Relaxed structures from a DFT study of Pd on Mg's site in Mg3CdTe4 (P-43m)

They can include metastable forms and reference structures, such as a clean host or a free molecule. Learned potentials proposed many of the starting structures, and made any amorphous part.

A periodic cell (Cd12Mg35PdTe48, charge +2), relaxed in r2SCAN+rVV10:
96
Lattice="6.4584 12.9167 6.4584 6.4584 6.4584 -12.9167 -6.4584 12.9167 -6.4584" pbc="T T T"
Te 1.715 21.012 -17.474
Mg 3.238 12.91 -16.122
Te 4.854 14.513 -14.496
Te 1.628 17.708 -14.522
Te 4.796 27.421 -14.532
Cd 0.024 19.442 -12.982
Mg 3.248 16.135 -12.879
Mg 3.258 22.505 -12.945
Cd 6.474 25.818 -12.897
Cd 6.45 6.534 -12.808
Cd 6.484 12.903 -12.834
Te 1.557 14.604 -11.285
Te 4.842 17.749 -11.271
Te -1.655 17.809 -11.347
Te 1.622 21.008 -11.28
Te 4.79 24.176 -11.324
Te 8.093 27.46 -11.254
Te 8.098 14.56 -11.231
Te 4.758 11.29 -11.088
Pd 6.459 9.704 -9.882
Mg -3.257 12.944 -9.664
Mg -0.055 16.217 -9.685
Mg 6.47 16.187 -9.657
Mg 3.234 19.37 -9.684
Mg -0.002 22.589 -9.662
Mg 6.442 22.61 -9.693
Mg 3.203 25.792 -9.705
Mg 6.447 29.035 -9.67
Mg 3.085 13.026 -9.622
Mg 9.725 19.414 -9.63
Te 4.943 8.268 -8.273
Te 8.003 11.069 -8.246
Te 1.568 11.313 -8.081
Te -1.666 14.574 -8.053
Te 4.821 14.564 -8.104
Te 1.632 17.744 -8.087
Te 8.105 17.782 -8.067
Te 4.796 21.036 -8.095
Te 1.611 24.195 -8.078
Te 8.066 24.222 -8.077
Te 4.778 27.455 -8.114
Te 11.312 21.073 -8.009
Mg 3.223 9.773 -6.504
Cd 6.412 12.849 -6.546
Mg 9.673 16.14 -6.47
Cd 6.425 19.405 -6.476
Cd 6.405 25.846 -6.45
Mg -3.241 9.688 -6.423
Cd -0.019 12.957 -6.406
Mg -3.208 16.184 -6.399
Mg 3.234 16.167 -6.443
Cd 0.045 19.403 -6.438
Mg 3.203 22.611 -6.44
Mg 9.627 22.627 -6.438
Te 1.689 8.086 -4.879
Te 8.078 14.475 -4.901
Te -1.588 11.234 -4.798
Te 4.843 11.259 -4.832
Te 1.68 14.54 -4.816
Te -1.568 17.718 -4.799
Te 11.283 17.736 -4.81
Te 4.834 17.757 -4.823
Te 1.628 21.035 -4.766
Te 8.042 21.059 -4.812
Te 4.778 24.224 -4.806
Mg 6.479 16.129 -3.282
Mg -3.201 19.34 -3.285
Mg 9.663 19.41 -3.312
Mg 0.011 3.251 -3.215
Mg 3.23 6.469 -3.209
Mg 0.069 9.643 -3.205
Mg 3.264 12.913 -3.215
Mg 0.069 16.128 -3.198
Mg 3.229 19.371 -3.213
Mg -0.018 22.626 -3.17
Mg 6.393 22.635 -3.212
Mg -3.083 12.806 -3.087
Te 8.104 17.776 -1.676
Te 1.633 4.821 -1.572
Te 4.825 8.079 -1.603
Te 1.678 11.264 -1.62
Te -1.528 14.517 -1.593
Te 4.856 14.567 -1.642
Te 1.661 17.738 -1.605
Te 4.797 21.023 -1.619
Te 1.615 24.264 -1.544
Mg 3.264 9.695 0.035
Cd 6.457 12.928 0.015
Mg 3.267 16.149 0.013
Mg 9.667 16.157 -0.027
Cd 6.446 19.386 -0.016
Cd 0.097 12.895 0.065
Te 8.089 14.58 1.643
Te 4.832 11.308 1.681
Te 1.683 14.577 1.679
Te 4.847 17.759 1.652

A periodic cell (Cd12Mg35PdTe48, charge -2), relaxed in r2SCAN+rVV10:
96
Lattice="6.4584 12.9167 6.4584 6.4584 6.4584 -12.9167 -6.4584 12.9167 -6.4584" pbc="T T T"
Te 1.581 21.08 -17.675
Mg 3.16 19.417 -16.201
Mg 3.229 12.919 -16.133
Mg 0 16.176 -16.144
Te 4.79 21.013 -14.557
Te 1.63 17.752 -14.542
Cd -0.086 19.435 -12.987
Mg 3.154 22.659 -12.969
Mg 3.29 9.737 -12.867
Cd 0.02 12.924 -12.915
Cd 6.369 12.852 -12.861
Mg 3.217 16.144 -12.932
Cd 6.428 19.388 -12.936
Cd 6.438 25.845 -12.914
Te 1.646 14.551 -11.271
Te -1.628 17.731 -11.27
Te 4.822 17.733 -11.279
Te 1.627 21.001 -11.298
Te 8.087 21.004 -11.282
Te 4.817 24.189 -11.288
Te 8.091 27.47 -11.279
Te 4.881 11.203 -11.212
Mg 0.029 9.692 -9.682
Pd 6.451 9.671 -9.7
Mg -3.228 12.914 -9.673
Mg 3.293 12.86 -9.741
Mg -0.002 16.135 -9.69
Mg 6.451 16.111 -9.689
Mg 3.212 19.38 -9.705
Mg 9.691 19.378 -9.672
Mg 6.453 22.613 -9.689
Mg 3.233 25.839 -9.699
Mg 3.292 6.5 -9.634
Mg 9.614 12.863 -9.632
Te 4.873 8.167 -8.169
Te 8.021 11.196 -8.178
Te 1.655 11.284 -8.09
Te 4.825 14.53 -8.084
Te -1.635 14.555 -8.092
Te 1.634 17.741 -8.09
Te 8.083 17.73 -8.095
Te 4.819 21.004 -8.094
Te 11.278 21.002 -8.087
Te 1.631 24.197 -8.101
Te 8.092 24.188 -8.094
Te 4.826 27.469 -8.093
Mg 3.236 3.241 -6.453
Cd 0.02 6.469 -6.453
Mg 3.288 9.634 -6.508
Mg -3.231 9.7 -6.456
Cd 6.555 12.849 -6.527
Cd -0.002 12.902 -6.474
Mg 3.235 16.124 -6.473
Cd -0.028 19.357 -6.452
Mg 3.23 22.609 -6.458
Cd -6.383 12.979 -6.398
Mg -3.292 16.093 -6.417
Mg 9.696 16.15 -6.441
Cd 6.478 19.389 -6.444
Te 1.644 8.103 -4.815
Te -1.636 11.286 -4.82
Te 4.828 11.292 -4.846
Te 1.625 14.556 -4.821
Te 8.09 14.561 -4.813
Te -1.662 17.739 -4.823
Te 4.817 17.74 -4.829
Te 11.286 17.753 -4.832
Te 1.632 21.003 -4.832
Te 8.112 21.01 -4.816
Te 4.83 24.198 -4.823
Mg 6.45 9.685 -3.264
Mg 3.231 12.899 -3.253
Mg 0 3.232 -3.198
Mg 3.219 6.439 -3.23
Mg -0.007 9.688 -3.237
Mg -0.036 16.142 -3.233
Mg 6.462 16.148 -3.226
Mg 3.228 19.373 -3.225
Mg -0.003 22.598 -3.227
Te 1.63 4.833 -1.621
Te -1.637 8.106 -1.648
Te 4.821 8.098 -1.644
Te 1.633 11.286 -1.633
Te 4.811 14.548 -1.639
Te 1.622 17.738 -1.636
Te 8.09 17.738 -1.635
Te -1.648 21.012 -1.647
Te 4.824 21.013 -1.637
Te 1.631 24.184 -1.65
Mg 3.21 9.669 0.006
Cd 6.461 12.921 0.002
Mg 3.225 16.149 0.004
Te 1.627 8.075 1.626
Te 4.818 11.279 1.627
Te 8.093 14.553 1.638
Te 4.827 17.742 1.634

A periodic cell (Cd12Mg35PdTe48, charge -1, atomic moments summing to 0.7 μB), relaxed in r2SCAN+rVV10:
96
Lattice="6.4584 12.9167 6.4584 6.4584 6.4584 -12.9167 -6.4584 12.9167 -6.4584" pbc="T T T"
Cd 0.077 19.437 -19.252
Te 1.643 21.022 -17.562
Mg 3.244 12.9 -16.113
Te 1.636 17.711 -14.538
Cd -0.071 19.434 -13.042
Mg 3.173 22.645 -13.022
Cd 0.01 12.911 -12.916
Mg -3.223 16.145 -12.92
Mg 3.232 16.126 -12.909
Cd 6.452 25.824 -12.918
Mg 3.286 9.725 -12.813
Cd 6.393 12.852 -12.8
Te 1.614 21.017 -11.361
Te 1.597 14.578 -11.268
Te -1.643 17.769 -11.308
Te 4.829 17.751 -11.293
Te 4.811 24.174 -11.313
Te 8.101 27.437 -11.266
Te 4.817 11.274 -11.122
Mg -0.006 9.691 -9.684
Pd 6.462 9.696 -9.692
Mg -3.227 12.931 -9.658
Mg 3.2 12.948 -9.676
Mg -0.045 16.174 -9.689
Mg 6.465 16.156 -9.695
Mg 3.202 19.403 -9.741
Mg 6.464 22.621 -9.691
Mg 3.227 25.821 -9.723
Mg 6.458 29.05 -9.689
Mg 9.727 19.407 -9.645
Te 4.825 8.103 -8.277
Te 8.103 11.277 -8.258
Te 1.613 11.295 -8.085
Te -1.66 14.585 -8.057
Te 4.815 14.582 -8.098
Te 1.634 17.761 -8.118
Te 8.101 17.753 -8.097
Te 4.805 21.017 -8.119
Te 1.622 24.195 -8.116
Te 8.111 24.175 -8.064
Te 4.815 27.445 -8.104
Te 11.312 21.023 -8.02
Mg 3.289 9.645 -6.564
Cd 6.522 12.863 -6.588
Cd 0.022 6.456 -6.454
Cd -0.022 12.919 -6.45
Mg 9.693 16.134 -6.472
Mg 3.224 16.166 -6.472
Cd 0.002 19.389 -6.473
Cd 6.45 19.392 -6.477
Mg 3.226 22.615 -6.469
Mg -3.231 9.682 -6.438
Mg -3.29 16.116 -6.352
Te 4.842 11.279 -4.902
Te 8.086 14.53 -4.859
Te 1.678 8.092 -4.847
Te -1.608 11.245 -4.805
Te 1.644 14.556 -4.836
Te 11.28 17.715 -4.835
Te -1.609 17.755 -4.832
Te 4.823 17.751 -4.831
Te 1.64 21.021 -4.823
Te 8.073 21.004 -4.823
Te 4.81 24.208 -4.817
Mg 6.453 9.685 -3.285
Mg 3.252 12.89 -3.278
Mg 6.456 16.118 -3.26
Mg 0.015 3.234 -3.177
Mg 3.213 6.437 -3.215
Mg 0.031 9.646 -3.227
Mg -3.204 12.876 -3.208
Mg 0.007 16.145 -3.235
Mg 9.664 19.336 -3.249
Mg 3.232 19.378 -3.228
Mg 0.027 22.635 -3.214
Te 4.826 8.107 -1.654
Te 4.817 14.535 -1.652
Te 1.629 4.83 -1.572
Te -1.61 8.074 -1.613
Te 1.65 11.287 -1.65
Te -1.616 14.545 -1.637
Te 1.648 17.733 -1.633
Te 8.067 17.701 -1.645
Te -1.603 21.028 -1.648
Te 4.822 21.007 -1.626
Te 1.643 24.219 -1.6
Mg 3.241 9.7 -0.004
Cd 0.025 12.928 0
Cd 6.471 12.925 -0.002
Mg 3.253 16.145 0.005
Te 1.645 8.118 1.62
Te 4.833 11.298 1.644
Te 8.096 14.561 1.648
Te 1.662 14.558 1.653
Te 4.848 17.735 1.651
Mg 3.253 6.49 3.209

A periodic cell (Cd12Mg35PdTe48, charge +1, atomic moments summing to 2 μB), relaxed in r2SCAN+rVV10:
96
Lattice="6.4584 12.9167 6.4584 6.4584 6.4584 -12.9167 -6.4584 12.9167 -6.4584" pbc="T T T"
Te 1.543 21.069 -17.679
Mg 3.208 19.381 -16.108
Te 1.624 17.722 -14.551
Te 4.798 27.44 -14.551
Te 4.831 14.524 -14.537
Mg 3.238 9.655 -12.895
Mg 3.236 16.134 -12.907
Cd 0.031 19.373 -12.92
Mg 3.218 22.57 -12.926
Te 1.652 14.521 -11.271
Te 8.098 14.556 -11.272
Te 4.824 17.741 -11.284
Te -1.635 17.753 -11.305
Te 1.627 21.01 -11.279
Te 8.095 21.017 -11.276
Te 4.805 24.191 -11.305
Te 8.087 27.455 -11.271
Te 4.922 11.215 -11.208
Pd 6.459 9.677 -9.675
Mg -3.245 12.926 -9.681
Mg -0.006 16.139 -9.684
Mg 6.463 16.162 -9.685
Mg 3.234 19.372 -9.681
Mg 0.007 22.61 -9.676
Mg 6.459 22.612 -9.683
Mg 3.231 25.819 -9.688
Mg 9.687 25.819 -9.685
Mg 6.451 29.041 -9.688
Mg 3.242 12.906 -9.648
Te 8.003 11.222 -8.155
Te 4.894 8.155 -8.15
Te 1.618 11.285 -8.094
Te -1.668 14.561 -8.064
Te 4.828 14.561 -8.096
Te 1.631 17.738 -8.093
Te 8.095 17.747 -8.086
Te 4.82 21.018 -8.092
Te 1.636 24.203 -8.089
Te 8.113 24.194 -8.062
Te 4.824 27.455 -8.096
Mg 3.236 9.732 -6.47
Cd 6.425 12.923 -6.455
Mg 9.679 16.137 -6.468
Cd 0.013 19.394 -6.46
Cd 6.445 19.372 -6.463
Cd 12.868 19.376 -6.454
Mg 3.229 22.613 -6.452
Cd 6.453 25.825 -6.454
Mg 3.23 29.055 -6.471
Cd -0.011 12.932 -6.444
Mg -3.243 16.185 -6.434
Mg 3.226 16.155 -6.446
Te 1.653 8.102 -4.854
Te -1.664 11.303 -4.817
Te 4.831 11.28 -4.82
Te 8.098 14.529 -4.839
Te 1.639 14.55 -4.819
Te -1.622 17.737 -4.815
Te 4.823 17.745 -4.813
Te 11.279 17.729 -4.819
Te 1.637 21.024 -4.808
Te 8.083 21.019 -4.811
Te 4.812 24.212 -4.812
Mg 9.691 19.385 -3.264
Mg 3.236 6.473 -3.238
Mg -0.002 9.688 -3.235
Mg 3.235 12.926 -3.219
Mg 0.016 16.146 -3.218
Mg 6.469 16.149 -3.233
Mg 3.225 19.38 -3.219
Mg -0.01 22.605 -3.213
Mg 6.433 22.611 -3.225
Te 1.636 4.82 -1.643
Te 4.825 8.097 -1.637
Te 1.635 11.28 -1.638
Te -1.637 14.554 -1.642
Te 4.833 14.564 -1.634
Te 1.638 17.74 -1.628
Te 8.115 17.763 -1.639
Te 4.811 21.021 -1.627
Te 1.624 24.219 -1.601
Cd 0.047 6.459 0.002
Mg 3.241 9.697 -0.002
Cd 0.009 12.916 0.008
Cd 6.462 12.922 -0.002
Mg 3.235 16.151 0.005
Cd -0.001 19.368 0.001
Cd 6.453 19.382 -0.009
Mg 3.214 22.599 0.015
Te 4.831 11.286 1.638
Te 8.094 14.56 1.631
Te 4.832 17.748 1.631
Mg 3.224 6.442 3.198
Mg 3.225 12.913 3.224
Mg 6.456 16.148 3.215
Te 4.824 14.561 4.822

A periodic cell (Cd12Mg35PdTe48, atomic moments summing to 1.4 μB), relaxed in r2SCAN+rVV10:
96
Lattice="6.4584 12.9167 6.4584 6.4584 6.4584 -12.9167 -6.4584 12.9167 -6.4584" pbc="T T T"
Cd 0.033 19.409 -19.304
Te 1.69 20.97 -17.609
Mg 3.229 12.914 -16.131
Mg -0.003 16.138 -16.135
Mg 3.286 19.311 -16.075
Te 4.783 27.436 -14.553
Te 4.83 14.538 -14.526
Te 1.627 17.716 -14.523
Te 4.844 21.004 -14.524
Cd -0.01 19.429 -12.967
Mg 3.179 22.595 -12.961
Mg 3.236 9.716 -12.866
Cd -0.01 12.921 -12.907
Mg 3.229 16.136 -12.889
Cd 6.478 19.377 -12.888
Cd 6.449 25.83 -12.912
Cd 6.423 12.887 -12.843
Te 1.595 14.577 -11.263
Te 8.082 14.557 -11.262
Te 4.823 17.744 -11.269
Te -1.645 17.789 -11.305
Te 1.621 21.016 -11.281
Te 8.111 21.019 -11.254
Te 4.788 24.187 -11.31
Te 8.087 27.459 -11.27
Te 4.763 11.321 -11.166
Pd 6.453 9.687 -9.904
Mg 3.273 6.504 -9.7
Mg -0.008 9.695 -9.676
Mg -3.236 12.917 -9.673
Mg 9.636 12.87 -9.689
Mg -0.035 16.179 -9.679
Mg 6.456 16.157 -9.668
Mg 3.218 19.384 -9.687
Mg 6.445 22.615 -9.689
Mg 3.219 25.823 -9.691
Mg 3.164 12.975 -9.627
Mg 9.708 19.397 -9.647
Te 4.943 8.215 -8.213
Te 7.967 11.151 -8.209
Te 1.607 11.289 -8.064
Te -1.653 14.561 -8.07
Te 4.815 14.575 -8.069
Te 1.625 17.75 -8.082
Te 8.098 17.751 -8.08
Te 4.815 21.016 -8.09
Te 1.625 24.199 -8.084
Te 8.088 24.198 -8.078
Te 4.808 27.463 -8.094
Te 11.302 21.03 -8.032
Mg 3.228 3.236 -6.453
Cd 0.008 6.459 -6.454
Mg 3.273 9.696 -6.501
Cd 6.456 12.866 -6.514
Mg 9.686 16.147 -6.45
Cd 6.458 19.388 -6.453
Mg -3.232 9.683 -6.44
Cd -0.016 12.923 -6.427
Mg -3.25 16.127 -6.397
Mg 3.224 16.167 -6.434
Cd -0.01 19.38 -6.439
Mg 3.221 22.605 -6.448
Te 8.082 14.516 -4.856
Te 1.68 8.088 -4.845
Te -1.614 11.247 -4.799
Te 4.829 11.28 -4.825
Te 1.637 14.554 -4.809
Te -1.631 17.735 -4.805
Te 11.287 17.734 -4.815
Te 4.831 17.756 -4.807
Te 1.629 21.015 -4.803
Te 8.082 21.02 -4.812
Te 4.814 24.201 -4.814
Mg 0.002 3.233 -3.2
Mg 3.213 6.446 -3.195
Mg 0.032 9.656 -3.216
Mg 6.45 9.685 -3.221
Mg 3.238 12.912 -3.226
Mg 0.003 16.142 -3.212
Mg 6.479 16.147 -3.237
Mg 3.227 19.378 -3.214
Mg -0.015 22.6 -3.203
Te 1.617 4.815 -1.575
Te 4.815 8.095 -1.621
Te 1.642 11.281 -1.622
Te 4.834 14.559 -1.636
Te 1.637 17.738 -1.622
Te 8.125 17.769 -1.648
Te 4.82 21.012 -1.623
Te 1.625 24.208 -1.606
Mg 3.228 9.688 0.025
Cd 6.457 12.921 0.013
Mg 3.239 16.147 0.012
Te 8.092 14.561 1.649
Te 4.835 17.743 1.649
Te 4.822 11.293 1.657

A periodic cell (Cd6Mg17PdTe24, charge +2), relaxed in r2SCAN+rVV10:
48
Lattice="6.4584 -6.4584 6.4584 6.4584 -6.4584 -6.4584 6.4584 12.9167 0" pbc="T T T"
Cd 6.341 -6.327 -6.299
Te 8.076 1.597 -4.768
Te 11.242 4.84 -4.759
Te 8.179 -4.765 -4.616
Pd 6.418 -3.276 -3.38
Mg 9.753 -0.06 -3.33
Mg 9.555 6.487 -3.321
Mg 12.88 3.191 -3.219
Mg 9.811 -6.561 -3.139
Te 4.772 -4.592 -1.814
Te 8.043 -1.892 -1.848
Te 8.068 4.841 -1.661
Te 14.547 -1.669 -1.631
Te 4.797 1.591 -1.648
Te 11.224 1.579 -1.649
Te 17.674 1.683 -1.568
Te 14.51 4.839 -1.63
Te 11.382 -4.972 -1.531
Cd 6.392 -6.373 -0.131
Cd 6.444 -0.121 -0.141
Mg 9.72 -3.367 -0.015
Mg 16.124 -3.243 0.029
Cd 12.86 -0.057 -0.028
Mg 3.323 3.25 0.027
Mg 9.64 3.211 -0.036
Mg 16.001 3.18 0.047
Cd 6.448 6.48 -0.026
Mg 9.551 9.802 0.001
Cd 12.973 -6.621 0.169
Te 8.082 1.501 1.535
Te 11.205 4.922 1.529
Te 7.995 -4.82 1.587
Te 4.837 -1.666 1.585
Te 11.2 -1.677 1.602
Te 8.084 8.106 1.619
Te 14.37 1.664 1.653
Te 4.937 4.756 1.659
Te 11.147 -8.184 1.869
Mg 12.873 -3.221 3.213
Mg 9.647 -0.049 3.249
Mg 6.528 3.096 3.249
Mg 12.764 3.321 3.229
Mg 9.488 -6.392 3.318
Mg 6.417 -3.241 3.263
Mg 9.65 6.475 3.253
Te 11.223 1.629 4.821
Te 8.082 -1.713 4.891
Te 14.361 4.931 4.912

A periodic cell (Cd6Mg17PdTe24, charge +2), relaxed in HSE06:
48
Lattice="6.4584 -6.4584 6.4584 6.4584 -6.4584 -6.4584 6.4584 12.9167 0" pbc="T T T"
Cd 12.828 6.53 -6.325
Te 8.08 1.632 -4.773
Te 11.27 4.809 -4.77
Te 8.207 -4.828 -4.576
Pd 6.449 -3.243 -3.527
Mg 9.735 -0.041 -3.336
Mg 9.62 6.489 -3.332
Mg 12.927 3.166 -3.24
Mg 9.845 -6.608 -3.131
Te 4.919 -4.568 -1.873
Te 7.975 -1.901 -1.881
Te 14.564 -1.653 -1.655
Te 11.248 1.575 -1.66
Te 8.105 4.864 -1.663
Te 11.263 -11.246 -1.567
Te 11.377 -4.943 -1.566
Te 4.809 1.65 -1.619
Te 14.553 4.795 -1.626
Cd 6.469 -6.404 -0.12
Mg 9.712 -3.346 -0.054
Mg 3.182 -3.127 -0.052
Cd 6.438 -0.075 -0.12
Mg 16.134 -3.239 0.002
Cd 12.895 -0.048 -0.033
Mg 9.677 3.221 -0.048
Cd 6.464 6.485 -0.032
Cd 12.983 -6.557 0.138
Mg 16.076 3.183 0.067
Mg 3.284 3.262 0.065
Te 8.107 1.523 1.528
Te 11.248 4.924 1.524
Te 8.026 -4.797 1.58
Te 4.874 -1.679 1.579
Te 11.211 -1.669 1.57
Te 14.428 1.658 1.649
Te 8.139 8.113 1.573
Te 4.927 4.784 1.653
Te 11.148 -8.108 1.901
Mg 12.883 -3.182 3.216
Mg 9.671 -0.044 3.236
Mg 6.534 3.123 3.224
Mg 12.813 3.314 3.218
Mg 9.682 6.487 3.234
Mg 9.511 -6.321 3.342
Mg 6.448 -3.239 3.264
Te 11.251 1.634 4.807
Te 8.091 -1.69 4.891
Te 14.43 4.92 4.887

A periodic cell (Cd6Mg17PdTe24, charge +1, net moment 3 μB), relaxed in HSE06:
48
Lattice="6.4584 -6.4584 6.4584 6.4584 -6.4584 -6.4584 6.4584 12.9167 0" pbc="T T T"
Te 8.01 -4.768 -4.756
Te 11.316 -1.645 -4.815
Te 8.082 1.642 -4.806
Te 11.296 4.813 -4.804
Mg 9.693 -0.014 -3.273
Mg 9.687 6.47 -3.271
Mg 9.677 -6.463 -3.192
Pd 6.455 -3.229 -3.222
Mg 12.936 3.194 -3.233
Te 4.906 -4.769 -1.689
Te 8.016 -1.698 -1.693
Te 8.111 4.845 -1.652
Te 11.298 -4.853 -1.623
Te 14.569 -1.648 -1.639
Te 11.276 1.602 -1.65
Te 4.807 1.655 -1.611
Te 14.57 4.795 -1.617
Cd 6.494 -6.477 -0.002
Cd 12.971 -6.463 0
Mg 9.686 -3.276 -0.009
Mg 3.234 -3.188 -0.012
Mg 16.151 -3.235 0.008
Cd 6.428 0.003 -0.001
Cd 12.923 -0.018 -0.017
Cd 19.326 -0.002 0.002
Mg 9.691 3.223 -0.033
Mg 16.155 3.181 0.026
Mg 3.222 3.271 0.027
Cd 6.467 6.464 -0.018
Te 8.105 -4.848 1.639
Te 4.811 -1.619 1.641
Te 11.262 -1.645 1.601
Te 8.113 1.607 1.599
Te 14.521 1.643 1.645
Te 11.265 4.842 1.6
Te 8.122 8.094 1.599
Te 11.362 -8.15 1.696
Mg 6.461 -3.231 3.224
Mg 12.901 -3.204 3.23
Mg 9.703 -0.006 3.219
Mg 6.492 3.198 3.226
Mg 12.885 3.254 3.227
Mg 9.681 6.459 3.221
Mg 9.702 -6.459 3.266
Te 8.077 -8.069 4.833
Te 4.824 -4.821 4.817
Te 8.101 -1.641 4.814
Te 11.277 1.635 4.822

A periodic cell (Cd6Mg17PdTe24, net moment 2 μB), relaxed in HSE06:
48
Lattice="6.4584 -6.4584 6.4584 6.4584 -6.4584 -6.4584 6.4584 12.9167 0" pbc="T T T"
Cd 6.467 -6.377 -6.358
Te 8.097 1.615 -4.805
Te 11.28 4.84 -4.8
Te 8.184 -4.818 -4.719
Pd 6.46 -3.249 -3.392
Mg 9.766 -6.501 -3.197
Mg 9.684 -0.055 -3.248
Mg 12.918 3.219 -3.232
Mg 9.693 6.512 -3.244
Te 8.043 -1.792 -1.759
Te 4.867 -4.674 -1.743
Te 8.115 4.843 -1.654
Te 11.279 -11.259 -1.59
Te 8.09 -8.09 -1.634
Te 11.352 -4.882 -1.59
Te 14.57 -1.649 -1.641
Te 4.835 1.625 -1.632
Te 11.267 1.605 -1.65
Cd 6.437 -6.38 -0.096
Cd 6.49 -0.089 -0.096
Mg 9.694 -3.277 -0.038
Mg 3.222 -3.184 -0.03
Mg 16.15 -3.234 0.02
Cd 12.907 -0.024 -0.013
Mg 3.273 3.219 0.033
Mg 9.69 3.225 -0.011
Mg 16.113 3.236 0.039
Cd 6.48 6.471 -0.013
Cd 12.912 -6.556 0.103
Te 8.066 -4.811 1.614
Te 4.858 -1.65 1.615
Te 11.256 -1.656 1.616
Te 8.098 1.576 1.581
Te 14.495 1.642 1.642
Te 4.883 4.813 1.642
Te 11.279 4.88 1.578
Te 8.119 8.108 1.619
Te 11.205 -8.11 1.759
Mg 6.461 -3.232 3.248
Mg 12.917 -3.225 3.223
Mg 9.675 -0.021 3.237
Mg 6.497 3.175 3.226
Mg 12.877 3.277 3.224
Mg 9.705 6.476 3.239
Mg 9.615 -6.417 3.267
Te 11.272 1.637 4.819
Te 8.103 -1.663 4.864
Te 14.485 4.873 4.864

A periodic cell (Cd6Mg17PdTe24, charge -1, net moment 1 μB), relaxed in HSE06:
48
Lattice="6.4584 -6.4584 6.4584 6.4584 -6.4584 -6.4584 6.4584 12.9167 0" pbc="T T T"
Cd 6.517 -6.414 -6.363
Te 11.294 -1.627 -4.819
Te 11.281 4.79 -4.838
Te 8.091 -4.837 -4.668
Mg 9.736 -6.52 -3.254
Pd 6.447 -3.24 -3.238
Mg 9.705 0.044 -3.243
Mg 12.962 3.242 -3.238
Mg 9.651 6.398 -3.242
Te 8.078 -1.633 -1.808
Te 11.268 8.082 -1.805
Te 14.545 -1.634 -1.66
Te 11.297 -11.28 -1.586
Te 8.143 -8.125 -1.607
Te 11.294 -4.866 -1.621
Te 4.759 1.651 -1.608
Te 11.303 1.666 -1.638
Te 8.049 4.776 -1.643
Mg 3.278 -3.263 -0.112
Mg 9.612 -3.21 -0.118
Cd 6.494 -0.056 -0.126
Cd 12.863 6.5 -0.134
Mg 16.137 -3.238 -0.023
Cd 12.891 -0.016 -0.007
Mg 9.676 3.223 0.013
Cd 6.465 6.456 -0.005
Mg 9.736 -9.673 0.102
Cd 12.842 -6.53 0.102
Mg 3.165 3.194 0.099
Te 8.042 -4.805 1.563
Te 14.533 -4.807 1.62
Te 4.856 -1.671 1.564
Te 11.223 -1.657 1.595
Te 8.073 1.595 1.611
Te 14.521 1.607 1.638
Te 11.281 4.854 1.607
Te 8.126 8.103 1.598
Te 11.265 -8.101 1.802
Mg 9.618 -6.411 3.211
Mg 12.85 -3.256 3.213
Mg 6.449 -3.238 3.225
Mg 9.647 -0.038 3.236
Mg 6.447 3.192 3.225
Mg 12.904 3.247 3.215
Mg 9.705 6.482 3.237
Te 11.271 1.615 4.798
Te 14.517 4.842 4.829
Te 8.062 -1.657 4.871

A periodic cell (Cd6Mg17PdTe24, charge -2), relaxed in HSE06:
48
Lattice="6.4584 -6.4584 6.4584 6.4584 -6.4584 -6.4584 6.4584 12.9167 0" pbc="T T T"
Te 11.286 4.837 -4.856
Te 8.019 -4.762 -4.779
Te 11.241 -1.634 -4.837
Mg 9.618 -6.419 -3.308
Pd 6.439 -3.256 -3.236
Mg 12.87 -3.227 -3.235
Mg 9.603 -0.046 -3.187
Mg 12.903 3.253 -3.236
Mg 9.748 6.491 -3.189
Te 4.872 -4.778 -1.695
Te 11.233 -4.808 -1.659
Te 8.016 -1.709 -1.713
Te 8.09 4.808 -1.653
Te 8.125 11.243 -1.662
Te 14.537 -1.644 -1.639
Te 4.813 1.61 -1.636
Te 11.263 1.632 -1.649
Te 14.538 4.83 -1.642
Cd 6.521 -0.071 -0.063
Cd 12.844 6.508 -0.055
Mg 9.729 -9.622 0.012
Cd 12.774 -6.513 0.016
Mg 3.29 -3.288 -0.038
Mg 9.604 -3.184 -0.049
Mg 16.137 -3.239 0.016
Cd 0.124 0.03 0.004
Cd 12.903 0.005 0.004
Mg 3.166 3.154 0.014
Mg 9.679 3.224 0.011
Cd 6.459 6.429 0.012
Te 8.08 -4.835 1.629
Te 14.524 -4.849 1.604
Te 4.818 -1.631 1.627
Te 11.27 -1.644 1.633
Te 8.073 1.643 1.645
Te 14.571 1.618 1.612
Te 8.084 8.086 1.64
Te 11.332 -8.175 1.688
Te 11.284 4.8 1.652
Mg 9.733 -6.508 3.15
Mg 12.9 -3.269 3.224
Mg 6.449 -3.231 3.217
Mg 9.664 -0.011 3.232
Mg 12.944 3.204 3.221
Mg 9.697 6.46 3.237
Te 8.074 -1.628 4.83
Te 11.283 1.622 4.824
Te 11.286 8.079 4.832

A periodic cell (Cd6Mg17PdTe24, charge +4), relaxed in HSE06:
48
Lattice="6.4584 -6.4584 6.4584 6.4584 -6.4584 -6.4584 6.4584 12.9167 0" pbc="T T T"
Te 8.067 1.645 -4.751
Te 11.301 4.811 -4.747
Te 7.959 -4.635 -4.627
Mg 9.826 0.066 -3.35
Mg 9.553 6.398 -3.34
Mg 12.966 3.182 -3.219
Mg 9.752 -6.503 -3.129
Pd 6.446 -3.215 -3.132
Te 4.862 -4.715 -1.796
Te 8.066 -1.75 -1.805
Te 11.278 -11.249 -1.638
Te 8.116 -8.102 -1.613
Te 11.346 -4.89 -1.589
Te 14.58 -1.646 -1.609
Te 4.803 1.645 -1.603
Te 11.303 1.619 -1.628
Te 8.079 4.831 -1.626
Cd 6.53 -6.511 0.031
Cd 13.087 -6.452 0.001
Mg 9.779 -3.331 0.036
Mg 16.144 -3.233 0.039
Mg 3.149 -3.126 0.032
Cd 6.395 0.041 0.028
Cd 12.932 -0.024 -0.02
Cd 19.202 -0.016 0.005
Mg 16.094 3.117 0.005
Mg 9.693 3.228 -0.044
Mg 3.28 3.339 0.007
Cd 6.452 6.476 -0.02
Te 8.106 -4.839 1.612
Te 4.82 -1.625 1.62
Te 11.261 -1.623 1.606
Te 8.148 1.573 1.569
Te 11.235 4.883 1.573
Te 8.119 8.08 1.6
Te 14.46 1.689 1.683
Te 4.914 4.767 1.681
Te 11.394 -8.261 1.81
Mg 6.463 -3.234 3.209
Mg 12.869 -3.186 3.245
Mg 9.719 0.007 3.239
Mg 9.663 6.455 3.235
Mg 9.631 -6.415 3.335
Mg 6.561 3.149 3.252
Mg 12.816 3.307 3.259
Te 8.102 -1.67 4.816
Te 8.03 -8.025 4.873
Te 11.261 1.644 4.856
